Relaxed structures from a DFT study of these cases:
- an O vacancy with added 2 H near the interface of orthorhombic Hf0.5Zr0.5O2(100) on amorphous Al2O3
- an O vacancy near the interface of orthorhombic Hf0.5Zr0.5O2(100) on amorphous Al2O3

They can include metastable forms and reference structures, such as a clean host or a free molecule. Learned potentials proposed many of the starting structures, and made any amorphous part.

A periodic cell (Al54H2Hf25O180Zr25, charge +3, net moment 1 μB), relaxed in r2SCAN:
286
Lattice="11.3069 0 0 0.0483 11.343 0 0 0 24.4208" pbc="T T T"
O 6.21 1.576 0.094
O 7.099 3.961 0.079
O 8.607 6.141 0.136
O 3.61 8.183 0.099
O 7.471 8.739 0.13
O 4.487 10.758 0.087
O 1.387 3.415 0.164
O 4.682 4.477 0.213
O 8.938 2.178 0.439
O 10.07 10.104 0.356
O 11.116 6.462 0.502
O 1.813 10.996 0.509
Zr 6.425 11.068 0.921
Zr 4.131 6.382 1.037
Zr 1.903 1.653 1.132
Zr 8.86 4.276 1.126
Zr 11.085 8.343 1.204
Hf 5.537 3.027 1.441
Hf 1.061 5.073 1.401
Hf 3.24 9.728 1.446
Hf 9.86 0.63 1.523
Hf 7.526 7.224 1.487
O 3.782 1.81 1.798
O 1.533 8.59 2.049
O 8.169 10.948 1.958
O 10.639 4.026 2.055
O 5.911 6.179 2.232
O 9.433 7.922 2.401
O 0.398 1.136 2.486
O 2.784 5.633 2.516
O 5.077 10.203 2.461
O 7.303 3.407 2.569
O 6.061 1.205 2.693
O 3.851 7.989 2.712
O 1.621 3.388 2.768
O 8.358 5.673 2.773
O 10.577 10.263 2.815
O 0.361 6.385 3.095
O 7.088 8.54 3.099
O 2.63 10.937 3.106
O 9.376 1.756 3.2
O 4.868 3.928 3.21
Zr 4.338 0.64 3.691
Zr 8.799 9.666 3.67
Zr 11.13 2.893 3.757
Zr 6.579 5.119 3.836
Zr 2.1 7.42 3.757
Hf 9.863 6.371 4.043
Hf 7.538 1.843 4.052
Hf 3.058 4.079 4.085
Hf 5.311 8.651 4.052
Hf 0.788 10.902 4.057
O 3.151 2.015 4.612
O 0.926 8.86 4.625
O 7.697 11.112 4.607
O 9.981 4.337 4.658
O 5.431 6.607 4.698
O 0.129 1.276 5.12
O 2.397 5.816 5.12
O 9.197 8.093 5.075
O 4.669 10.384 5.098
O 6.917 3.531 5.204
O 5.784 1.301 5.364
O 1.278 3.551 5.383
O 8.071 5.83 5.367
O 3.529 8.121 5.351
O 10.331 10.377 5.383
O 8.824 2.026 5.823
O 4.32 4.275 5.843
O 11.106 6.564 5.799
O 6.6 8.843 5.792
O 2.058 11.077 5.819
Zr 10.99 8.634 6.337
Zr 6.5 10.893 6.346
Zr 1.938 1.785 6.364
Zr 8.725 4.083 6.384
Zr 4.212 6.354 6.366
Hf 9.97 0.616 6.677
Hf 5.488 2.869 6.727
Hf 0.939 5.14 6.682
Hf 7.744 7.418 6.673
Hf 3.243 9.696 6.68
O 3.776 1.704 7.277
O 10.555 3.984 7.309
O 6.064 6.264 7.265
O 1.514 8.573 7.273
O 8.317 10.811 7.275
O 0.432 1.111 7.737
O 2.704 5.646 7.707
O 5.026 10.189 7.75
O 7.261 3.395 7.812
O 9.513 7.944 7.752
O 6.136 1.146 8.05
O 1.598 3.368 8.008
O 8.429 5.666 7.988
O 3.876 7.936 7.955
O 10.668 10.189 7.976
O 7.165 8.52 8.438
O 9.378 1.741 8.493
O 4.896 3.986 8.482
O 0.345 6.275 8.451
O 2.667 10.805 8.48
Zr 2.072 7.41 8.946
Zr 4.363 0.574 8.996
Zr 11.085 2.857 9.005
Zr 6.607 5.153 9.001
Zr 8.881 9.699 8.991
Hf 3.06 4.054 9.27
Hf 9.84 6.404 9.318
Hf 5.356 8.569 9.286
Hf 0.802 10.838 9.259
Hf 7.581 1.852 9.409
O 5.352 6.547 9.824
O 3.265 2.022 9.92
O 0.913 8.837 9.932
O 7.693 11.126 9.91
O 10.087 4.37 10.048
O 2.397 5.758 10.227
O 0.178 1.194 10.324
O 6.937 3.569 10.447
O 9.23 8.118 10.421
O 4.739 10.306 10.418
O 1.314 3.493 10.643
O 8.072 5.825 10.563
O 3.478 8.085 10.593
O 10.284 10.448 10.591
O 5.785 1.293 10.8
O 6.676 8.787 11.019
O 11.089 6.668 11.144
O 8.91 2.023 11.162
O 4.313 4.307 11.173
O 2.122 10.969 11.165
Zr 1.898 1.628 11.463
Zr 4.09 6.338 11.577
Zr 11.006 8.772 11.62
Zr 6.595 10.721 11.58
Zr 8.688 4.099 11.677
Hf 0.817 5.138 11.725
Hf 5.313 2.863 12.028
Hf 7.833 7.336 11.953
Hf 3.372 9.59 11.95
Hf 10.089 0.642 12.15
O 5.917 6.63 12.386
O 3.483 2.02 12.681
O 10.603 4.189 12.704
O 8.482 10.708 12.697
O 2.329 5.899 12.752
O 1.484 8.527 12.849
O 0.466 1.7 12.931
O 7.101 3.082 13.002
O 8.278 5.608 13.146
O 9.577 8.042 13.135
O 11.162 10.379 13.051
H 6.748 1.257 13.168
O 6.063 0.572 13.339
O 3.912 7.822 13.292
O 7.189 8.413 13.698
O 9.51 2.009 13.922
O 3.009 10.464 13.879
Al 11.046 3.021 14.015
Al 5.612 7.586 13.958
Al 8.632 9.489 14.05
Al 2.191 7.16 14.065
Al 1.252 9.899 14.105
Al 2.995 2.808 14.194
O 4.471 3.728 14.217
O 1.489 3.708 14.316
Al 7.991 2.675 14.455
H 2.874 0.621 14.572
O 0.396 6.512 14.64
Al 10.145 7.328 14.749
Al 7.695 5.638 14.817
O 5.945 6.014 14.861
Al 6.37 0.167 15.059
O 2.634 1.379 15.175
Al 4.474 5.107 15.271
O 2.838 5.87 15.335
O 2.115 8.524 15.297
O 10.055 9.027 15.342
Al 3.883 9.722 15.298
O 7.778 10.44 15.326
O 7.017 1.7 15.506
O 8.085 4.068 15.503
Al 1 5.024 15.499
O 5.144 8.444 15.503
O 10.778 3.973 15.643
O 0.778 10.872 15.56
O 8.861 6.616 15.727
O 4.952 11.143 15.843
Al 10.967 9.954 16.538
Al 1.805 0.578 16.58
Al 9.385 3.951 16.752
O 2.984 10.189 16.822
O 4.419 4.818 17.014
Al 8.197 10.24 17.033
Al 6.046 8.11 17.06
Al 2.197 8.638 17.106
Al 7.372 1.95 17.214
O 9.122 2.262 17.311
O 1.247 5.251 17.283
O 6.596 6.427 17.448
O 7.796 8.584 17.377
O 9.795 10.864 17.421
Al 2.98 5.687 17.587
Al 4.373 11.116 17.604
O 7.238 0.246 17.741
O 0.537 1.226 17.68
Al 8.511 6.865 17.747
O 3.19 7.414 17.799
O 0.636 9.126 17.76
O 2.972 1.003 17.864
O 6.454 3.182 17.869
Al 5.943 4.81 17.946
O 5.27 9.439 17.908
O 8.946 5.07 18.023
Al 10.162 1.114 18.278
O 10.312 7.131 18.279
Al 0.245 5.881 18.626
O 5.087 0.259 19.118
Al 1.699 1.196 19.162
Al 11.306 8.346 19.311
O 3.151 5.408 19.379
Al 6.945 0.118 19.497
O 1.247 7.068 19.453
Al 5.017 9.282 19.634
O 10.269 2.17 19.747
O 1.697 2.929 19.721
O 5.876 4.927 19.699
O 7.973 6.825 19.717
O 10.864 4.786 19.801
Al 3.089 7.291 19.837
O 3.219 9.249 19.838
O 8.871 0.228 19.896
O 5.014 7.531 19.879
O 0.544 11.229 19.925
Al 9.05 5.164 19.985
O 9.792 8.933 20.123
O 8.146 3.72 20.321
Al 3.095 3.917 20.281
O 6.871 1.639 20.364
O 4.478 2.851 20.363
Al 0.117 3.26 20.433
Al 6.299 6.468 20.353
O 6.499 10.005 20.351
O 2.755 0.592 20.504
Al 4.439 1.107 20.502
Al 6.312 3.379 20.528
Al 8.661 2.016 20.614
Al 2.043 10.289 20.741
Al 10.292 10.604 20.653
O 0.786 8.992 20.95
Al 8.893 7.725 21.157
O 9.305 6.023 21.578
O 3.021 7.215 21.798
O 5.011 0.291 21.976
O 2.536 4.326 21.953
O 0.251 2.786 22.124
O 6.396 6.254 22.086
O 7.729 8.711 22.066
Al 6.339 10.297 22.106
O 6.279 3.498 22.317
O 8.787 2.062 22.377
O 0.461 6.381 22.417
Al 0.27 8.14 22.401
O 2.768 10.133 22.408
O 10.305 10.61 22.396
O 5.284 8.908 22.534
Al 2.119 5.931 22.644
Al 3.58 8.591 22.806
Al 1.822 3.007 22.929
O 9.868 8.024 22.897
Al 3.647 0.152 23.124
Al 6.563 7.786 23.117
Al 10.057 6.023 23.293
O 2.755 1.623 23.392
Al 7.362 2.463 23.439
Al 10.212 2.486 23.402
Al 6.055 4.966 23.411
Al 8.842 9.607 23.406
O 7.456 10.904 23.361
O 10.035 4.24 23.766
O 0.821 8.959 23.819
Al 0.255 10.704 23.808
O 11.152 1.123 24.236
O 5.918 6.686 24.343
O 2.4 5.85 24.369

A periodic cell (Al54H2Hf25O180Zr25, charge +3, net moment 1 μB), relaxed in r2SCAN:
286
Lattice="11.3069 0 0 0.0483 11.343 0 0 0 24.4208" pbc="T T T"
O 6.197 1.563 0.103
O 7.091 3.945 0.093
O 8.603 6.118 0.142
O 3.613 8.168 0.098
O 7.487 8.699 0.104
O 4.482 10.741 0.082
O 1.387 3.391 0.185
O 4.676 4.46 0.213
O 8.921 2.16 0.448
O 10.062 10.082 0.362
O 11.11 6.442 0.509
O 1.798 10.976 0.517
Zr 6.408 11.064 0.93
Zr 4.127 6.369 1.037
Zr 1.895 1.625 1.146
Zr 8.852 4.262 1.138
Zr 11.076 8.321 1.21
Hf 5.526 3.02 1.45
Hf 1.057 5.056 1.412
Hf 3.229 9.716 1.443
Hf 9.848 0.612 1.53
Hf 7.521 7.211 1.482
O 3.774 1.799 1.806
O 8.155 10.93 1.958
O 10.631 4.015 2.063
O 1.523 8.584 2.053
O 5.905 6.167 2.221
O 9.42 7.914 2.405
O 0.383 1.128 2.495
O 2.775 5.627 2.524
O 5.062 10.201 2.463
O 7.29 3.402 2.579
O 6.051 1.198 2.702
O 3.841 7.984 2.713
O 1.608 3.38 2.783
O 8.347 5.666 2.778
O 10.558 10.259 2.831
O 0.348 6.385 3.098
O 7.071 8.533 3.091
O 2.616 10.936 3.106
O 9.361 1.749 3.203
O 4.855 3.924 3.213
Zr 4.322 0.64 3.696
Zr 8.778 9.659 3.673
Zr 11.114 2.888 3.766
Zr 6.565 5.119 3.839
Zr 2.087 7.42 3.76
Hf 9.851 6.372 4.047
Hf 7.527 1.845 4.06
Hf 3.045 4.079 4.091
Hf 5.297 8.653 4.052
Hf 0.775 10.899 4.067
O 3.14 2.015 4.621
O 0.913 8.858 4.633
O 7.688 11.112 4.613
O 9.966 4.339 4.659
O 5.409 6.608 4.689
O 0.114 1.276 5.128
O 2.379 5.819 5.124
O 9.183 8.096 5.081
O 4.655 10.386 5.103
O 6.902 3.535 5.207
O 5.773 1.303 5.373
O 1.266 3.553 5.395
O 8.056 5.837 5.37
O 3.514 8.127 5.354
O 10.326 10.377 5.407
O 8.811 2.032 5.827
O 4.308 4.284 5.841
O 11.089 6.57 5.806
O 6.588 8.848 5.789
O 2.046 11.082 5.826
Zr 6.487 10.895 6.346
Zr 1.919 1.788 6.375
Zr 8.707 4.091 6.387
Zr 4.198 6.361 6.364
Zr 10.977 8.636 6.353
Hf 9.954 0.623 6.689
Hf 5.468 2.878 6.73
Hf 0.924 5.146 6.685
Hf 7.739 7.428 6.675
Hf 3.228 9.7 6.686
O 3.758 1.713 7.282
O 10.54 3.994 7.3
O 6.052 6.278 7.252
O 1.498 8.588 7.286
O 8.298 10.818 7.284
O 0.416 1.115 7.745
O 2.688 5.658 7.706
O 7.239 3.414 7.81
O 9.496 7.959 7.761
O 5.011 10.203 7.757
O 1.572 3.382 8.025
O 8.415 5.686 7.992
O 3.867 7.949 7.957
O 10.635 10.202 8.015
O 6.118 1.161 8.063
O 7.147 8.538 8.439
O 9.358 1.763 8.49
O 4.869 4.012 8.475
O 0.329 6.29 8.461
O 2.65 10.811 8.496
Zr 4.353 0.583 9.003
Zr 11.052 2.89 9.011
Zr 6.579 5.185 8.99
Zr 2.073 7.401 8.951
Zr 8.841 9.713 9.011
Hf 3.04 4.066 9.28
Hf 9.832 6.416 9.327
Hf 5.335 8.603 9.298
Hf 0.787 10.847 9.268
Hf 7.557 1.888 9.409
O 5.329 6.573 9.813
O 3.239 2.027 9.916
O 0.899 8.82 9.938
O 7.712 11.171 9.928
O 10.013 4.399 10.001
O 2.377 5.759 10.226
O 0.158 1.22 10.316
O 6.892 3.61 10.432
O 9.241 8.139 10.442
O 4.709 10.339 10.426
O 8.019 5.912 10.566
O 3.468 8.104 10.6
O 1.28 3.511 10.678
O 10.322 10.442 10.663
O 5.784 1.319 10.844
O 6.691 8.846 11.001
O 8.891 2.1 11.131
O 4.279 4.299 11.18
O 11.05 6.65 11.238
O 2.053 10.97 11.197
Zr 1.913 1.639 11.463
Zr 4.068 6.344 11.565
Zr 11.037 8.735 11.619
Zr 6.593 10.776 11.621
Zr 8.62 4.196 11.659
Hf 0.806 5.089 11.864
Hf 10.072 0.756 12.045
Hf 7.827 7.416 11.963
Hf 3.344 9.606 11.966
Hf 5.335 2.906 12.077
O 5.897 6.664 12.38
O 3.494 1.937 12.72
O 10.446 4.15 12.66
O 2.317 6.067 12.681
O 8.466 10.877 12.701
O 0.464 1.671 12.903
O 1.449 8.65 12.857
O 7.119 3.244 12.988
O 8.288 5.751 13.151
O 9.506 8.208 13.224
O 3.868 7.839 13.331
O 10.982 10.417 13.285
O 5.81 0.435 13.42
H 4.837 0.463 13.494
O 6.928 8.54 13.626
O 1.402 3.942 13.808
O 9.529 1.948 13.883
Al 11.033 3.004 13.934
O 3.083 10.419 13.916
Al 5.507 7.498 13.976
Al 9.363 9.927 14.005
Al 2.9 2.918 14.104
O 4.44 3.785 14.064
Al 2.14 7.204 14.061
Al 1.303 9.952 14.227
Al 8.014 2.651 14.359
H 7.273 8.98 14.422
O 0.335 6.465 14.542
Al 7.72 5.617 14.819
Al 10.149 7.388 14.785
O 5.949 5.959 14.858
Al 6.515 0.109 15.039
Al 4.456 5.059 15.246
O 7.983 10.359 15.231
O 2.809 5.817 15.255
O 1.885 8.481 15.324
Al 4.048 9.789 15.299
O 7.12 1.653 15.438
O 8.202 4.041 15.428
Al 1.032 4.999 15.396
O 10.303 9.064 15.441
O 2.305 2.2 15.495
O 5.205 8.405 15.529
O 10.893 3.863 15.583
O 8.852 6.653 15.719
O 0.919 11.014 15.654
O 5.103 11.143 15.89
Al 1.69 1.025 16.538
Al 9.476 3.884 16.704
Al 11.185 10.013 16.664
O 3.205 9.945 16.808
O 4.412 4.782 16.985
Al 8.328 10.178 17.006
Al 6.086 8.068 17.101
Al 2.267 8.549 17.09
Al 7.413 1.913 17.158
O 1.238 5.229 17.224
O 9.148 2.235 17.317
O 6.639 6.376 17.44
O 7.848 8.547 17.354
O 9.891 10.842 17.451
Al 2.967 5.587 17.623
Al 4.365 11.04 17.607
O 7.327 0.192 17.671
O 6.485 3.166 17.743
Al 8.567 6.828 17.72
O 2.876 0.81 17.838
O 0.474 1.351 17.785
O 3.221 7.305 17.808
Al 5.946 4.769 17.913
O 0.784 9.132 17.87
O 9.068 5.037 17.966
O 5.38 9.396 17.985
O 10.356 7.141 18.247
Al 10.125 1.102 18.355
Al 0.239 5.843 18.583
O 5.134 0.348 19.022
Al 1.683 1.11 19.185
Al 0.058 8.302 19.334
Al 6.94 0.1 19.427
O 3.16 5.32 19.396
O 1.267 6.985 19.459
O 5.893 4.858 19.668
O 8.018 6.762 19.695
Al 5.062 9.165 19.677
O 10.257 2.158 19.818
O 1.722 2.849 19.774
O 10.899 4.755 19.797
Al 3.106 7.213 19.841
O 8.896 0.205 19.857
O 5.049 7.427 19.886
O 3.273 9.167 19.876
Al 9.091 5.122 19.982
O 0.557 11.181 19.962
O 9.832 8.891 20.13
O 6.894 1.61 20.34
O 8.147 3.705 20.319
Al 3.103 3.849 20.319
Al 6.349 6.38 20.341
O 4.497 2.809 20.39
O 6.48 10.028 20.352
O 2.798 0.512 20.481
Al 4.468 1.063 20.471
Al 0.14 3.232 20.451
Al 6.318 3.34 20.548
Al 8.657 2 20.636
Al 2.078 10.222 20.743
Al 10.293 10.571 20.652
O 0.83 8.926 20.965
Al 8.919 7.689 21.155
O 9.329 5.987 21.577
O 3.048 7.161 21.809
O 5.019 0.281 21.973
O 2.548 4.29 21.98
O 7.742 8.686 22.036
O 0.25 2.774 22.149
O 6.437 6.209 22.078
Al 6.34 10.296 22.106
O 6.289 3.47 22.33
O 8.779 2.036 22.393
O 0.471 6.348 22.434
Al 0.279 8.105 22.416
O 2.78 10.097 22.418
O 10.297 10.575 22.395
O 5.297 8.881 22.508
Al 2.127 5.897 22.655
Al 3.597 8.556 22.8
O 9.872 7.991 22.9
Al 1.819 2.981 22.95
Al 3.65 0.132 23.111
Al 6.579 7.757 23.094
Al 10.06 5.995 23.3
O 2.744 1.59 23.399
Al 10.207 2.467 23.411
Al 6.056 4.945 23.416
Al 8.841 9.58 23.402
O 7.452 10.879 23.37
Al 7.367 2.443 23.465
O 10.028 4.217 23.78
O 0.814 8.939 23.83
Al 0.244 10.682 23.814
O 11.136 1.1 24.244
O 5.906 6.669 24.322
O 2.395 5.83 24.383

A periodic cell (Al54H2Hf25O180Zr25, charge +3, net moment 1 μB), relaxed in r2SCAN:
286
Lattice="11.3069 0 0 0.0483 11.343 0 0 0 24.4208" pbc="T T T"
O 6.207 1.582 0.093
O 7.106 3.966 0.073
O 8.617 6.137 0.148
O 3.622 8.181 0.102
O 7.494 8.724 0.118
O 4.5 10.75 0.082
O 1.403 3.418 0.167
O 4.688 4.479 0.213
O 10.076 10.101 0.36
O 8.947 2.178 0.452
O 11.128 6.466 0.503
O 1.827 10.998 0.504
Zr 6.425 11.082 0.937
Zr 4.141 6.382 1.043
Zr 1.908 1.654 1.136
Zr 8.863 4.271 1.137
Zr 11.089 8.344 1.216
Hf 5.538 3.033 1.444
Hf 1.067 5.074 1.405
Hf 9.863 0.627 1.527
Hf 7.535 7.224 1.492
Hf 3.247 9.729 1.451
O 3.786 1.807 1.801
O 8.172 10.944 1.964
O 10.647 4.028 2.057
O 1.541 8.594 2.054
O 5.921 6.174 2.224
O 9.435 7.923 2.409
O 0.402 1.133 2.486
O 2.786 5.635 2.518
O 5.081 10.205 2.465
O 7.305 3.406 2.563
O 6.064 1.204 2.691
O 3.858 7.991 2.719
O 1.624 3.386 2.77
O 8.361 5.674 2.783
O 10.582 10.258 2.821
O 0.361 6.392 3.099
O 7.09 8.537 3.11
O 2.634 10.934 3.112
O 9.381 1.755 3.201
O 4.868 3.931 3.208
Zr 4.341 0.638 3.698
Zr 8.804 9.661 3.683
Zr 11.132 2.892 3.761
Zr 6.582 5.121 3.842
Zr 2.103 7.42 3.765
Hf 7.543 1.841 4.052
Hf 3.059 4.078 4.087
Hf 9.866 6.371 4.056
Hf 5.315 8.646 4.067
Hf 0.791 10.897 4.064
O 3.155 2.013 4.617
O 0.93 8.857 4.637
O 7.696 11.105 4.618
O 9.978 4.337 4.65
O 5.425 6.603 4.693
O 0.132 1.273 5.122
O 2.394 5.813 5.12
O 9.196 8.092 5.092
O 4.67 10.38 5.109
O 6.92 3.527 5.186
O 5.783 1.298 5.356
O 1.283 3.549 5.388
O 8.071 5.835 5.384
O 3.531 8.115 5.362
O 10.333 10.371 5.39
O 8.825 2.018 5.817
O 4.323 4.277 5.838
O 11.102 6.56 5.814
O 6.597 8.834 5.823
O 2.057 11.074 5.826
Zr 1.934 1.786 6.373
Zr 8.729 4.078 6.388
Zr 4.208 6.344 6.372
Zr 10.988 8.627 6.355
Zr 6.499 10.893 6.353
Hf 9.975 0.613 6.68
Hf 5.483 2.864 6.716
Hf 0.941 5.134 6.692
Hf 7.746 7.411 6.705
Hf 3.225 9.688 6.689
O 3.772 1.698 7.284
O 10.562 3.971 7.289
O 6.06 6.273 7.266
O 1.511 8.551 7.285
O 8.316 10.805 7.293
O 0.442 1.101 7.737
O 2.703 5.642 7.71
O 7.247 3.391 7.763
O 9.508 7.944 7.785
O 5.017 10.178 7.768
O 6.133 1.127 8.024
O 1.598 3.37 8.024
O 8.428 5.665 8.007
O 3.862 7.929 7.968
O 10.668 10.187 7.983
O 9.386 1.74 8.475
O 4.888 3.974 8.482
O 0.342 6.257 8.473
O 7.153 8.517 8.517
O 2.67 10.779 8.495
Zr 4.359 0.58 9.005
Zr 11.084 2.863 9.016
Zr 6.606 5.141 9.008
Zr 2.064 7.37 8.976
Zr 8.886 9.704 9.013
Hf 3.069 4.012 9.304
Hf 5.305 8.578 9.259
Hf 0.801 10.834 9.266
Hf 7.587 1.846 9.367
Hf 9.846 6.379 9.357
O 5.355 6.543 9.821
O 3.187 1.978 9.911
O 0.905 8.806 9.931
O 7.681 11.111 9.941
O 10.024 4.341 9.987
O 2.429 5.719 10.24
O 0.147 1.19 10.315
O 7.018 3.563 10.344
O 9.216 8.115 10.473
O 4.754 10.318 10.481
O 8.055 5.845 10.595
O 3.511 8.065 10.631
O 10.287 10.423 10.605
O 5.734 1.363 10.722
O 1.284 3.497 10.692
O 6.642 8.79 11.134
O 8.847 1.967 11.165
O 4.355 4.222 11.228
O 11.078 6.611 11.219
O 2.076 10.942 11.155
Zr 1.853 1.605 11.482
Zr 4.112 6.256 11.572
Zr 11.026 8.753 11.638
Zr 6.556 10.964 11.646
Zr 8.631 4.077 11.651
H 5.935 8.573 11.772
Hf 0.829 5.073 11.886
Hf 7.948 7.288 12.035
Hf 3.304 9.577 11.978
Hf 10.033 0.613 12.161
Hf 5.292 2.738 12.229
O 5.931 6.696 12.383
O 10.469 4.115 12.639
O 3.393 1.946 12.739
O 2.388 6.017 12.707
O 8.427 10.679 12.707
O 1.521 8.562 12.792
O 0.411 1.636 12.939
O 7.088 3.297 12.993
O 11.124 10.348 13.093
O 5.961 0.756 13.245
O 8.325 5.657 13.181
O 9.593 8.075 13.185
O 3.932 7.857 13.438
O 1.386 3.924 13.838
O 7.197 8.343 13.823
O 9.453 1.957 13.896
Al 10.992 2.982 13.941
O 2.965 10.457 13.857
Al 2.152 7.193 14.047
Al 5.63 7.503 13.984
Al 2.855 2.878 14.147
O 4.427 3.701 14.135
Al 8.617 9.502 14.084
Al 1.229 9.947 14.158
Al 7.949 2.684 14.386
O 0.355 6.43 14.521
Al 7.739 5.635 14.848
Al 10.19 7.37 14.786
Al 6.367 0.293 14.887
O 5.954 5.947 14.869
Al 4.472 5.023 15.245
Al 3.982 9.938 15.186
O 2.827 5.801 15.278
O 1.752 8.486 15.279
O 7.731 10.499 15.295
Al 1.018 4.97 15.395
O 10.057 9.074 15.392
O 6.984 1.777 15.491
O 2.247 2.179 15.539
O 8.167 4.059 15.478
O 10.865 3.858 15.588
O 0.825 11 15.607
O 5.093 8.314 15.665
O 8.913 6.62 15.757
O 5.025 11.215 15.819
H 4.348 7.82 16.125
Al 1.614 0.976 16.534
Al 11.017 10.028 16.561
Al 9.464 3.903 16.72
O 3.183 9.952 16.722
O 4.438 4.811 16.992
Al 2.159 8.612 17.03
Al 8.211 10.289 16.99
Al 7.358 1.972 17.189
O 1.231 5.248 17.213
O 9.101 2.268 17.33
Al 6.199 8.105 17.252
O 7.898 8.604 17.387
O 9.8 10.903 17.416
Al 2.967 5.652 17.54
O 6.677 6.402 17.457
O 3.27 7.378 17.561
Al 4.329 11.058 17.576
O 7.255 0.276 17.734
Al 8.624 6.845 17.718
O 2.819 0.768 17.837
O 0.43 1.356 17.791
O 0.679 9.201 17.792
O 6.462 3.193 17.893
Al 5.942 4.811 17.949
O 9.086 5.056 17.996
O 5.385 9.458 17.956
Al 10.077 1.13 18.35
O 10.374 7.162 18.268
Al 0.272 5.88 18.585
O 5.06 0.298 19.07
Al 1.647 1.133 19.182
O 3.16 5.406 19.342
O 1.335 7.091 19.338
Al 0.054 8.368 19.305
Al 6.915 0.149 19.465
O 1.716 2.895 19.733
O 5.86 4.937 19.7
O 8.024 6.805 19.703
Al 5.043 9.283 19.664
O 10.245 2.21 19.808
O 10.932 4.818 19.821
O 5.067 7.517 19.827
O 3.254 9.21 19.837
O 8.887 0.255 19.868
Al 3.126 7.269 19.867
Al 9.101 5.156 19.988
O 0.539 11.19 19.967
O 9.834 8.928 20.134
O 8.135 3.75 20.319
Al 3.097 3.912 20.266
O 6.872 1.648 20.371
O 4.478 2.848 20.351
Al 0.143 3.268 20.442
Al 6.35 6.455 20.35
O 6.5 10.053 20.364
O 2.753 0.562 20.503
Al 4.424 1.104 20.49
Al 6.302 3.385 20.519
Al 8.647 2.048 20.636
Al 2.061 10.254 20.745
Al 10.269 10.611 20.656
O 0.846 8.925 20.953
Al 8.929 7.72 21.162
O 9.332 6.015 21.584
O 3.07 7.187 21.795
O 2.549 4.325 21.943
O 5.005 0.302 21.973
O 7.75 8.71 22.048
O 0.261 2.794 22.137
O 6.427 6.258 22.08
Al 6.339 10.325 22.117
O 6.27 3.507 22.312
O 8.78 2.072 22.392
O 0.485 6.379 22.419
Al 0.282 8.134 22.414
O 2.787 10.113 22.408
O 10.304 10.595 22.397
O 5.302 8.906 22.511
Al 2.139 5.922 22.649
Al 3.605 8.58 22.811
Al 1.834 3.008 22.93
O 9.88 8.014 22.904
Al 3.646 0.147 23.127
Al 6.587 7.789 23.109
Al 10.07 6.018 23.305
O 2.76 1.62 23.392
Al 7.351 2.474 23.438
Al 10.217 2.489 23.41
Al 6.061 4.974 23.41
Al 8.848 9.602 23.408
O 7.461 10.902 23.372
O 10.045 4.24 23.777
O 0.828 8.962 23.827
Al 0.258 10.703 23.813
O 11.155 1.119 24.236
O 5.919 6.691 24.33
O 2.412 5.85 24.372
